First-principles data

According to r2SCAN, Cs2NiFe(CN)6 (cesium nickel ferrocyanide) (#225) has an effective DOS Nv (T = 300 K) of 1.3e+21 per cm³, a VB1–VB2 splitting in the spin channel of the VBM of 0.00 eV and an energy spacing ΔE between the α- and β-spin valence-band tops of 0.02 eV.